Simulation summary

TM gives Sb5Se8 (001) [F-43m, No. 216] (17.5 Å thick film) (remark: doubtful: it includes the strain energy of another functional's geometry) a surface energy of 0.15 J/m2.
HSE06 predicts that the (11-20) surface of MgSc4AgZn2 [R-3m] (4.8 Å film) (remark: doubtful: it includes the strain energy of another functional's geometry) has a surface energy of 1.29 J/m2.